Q: What does PET-OMAD-S (machine-learned potential) give for monoclinic Ag₂HgSiSe₃Te (Cm)?
A: The volume per atom is 26.3 A^3/atom.

Task: estimate the PBEsol result for orthorhombic Rb₂Pd₃S₄ (Fddd).
Answer: volume per atom 24.2 A^3/atom

Task: estimate the r²SCAN result for cubic HfAuCuZn (F4̄3m).
Answer: volume per atom 16.0 A^3/atom

Task: estimate the r²SCAN result for CaLa4Zn5 (P4/mmm).
Answer: volume per atom 26.2 A^3/atom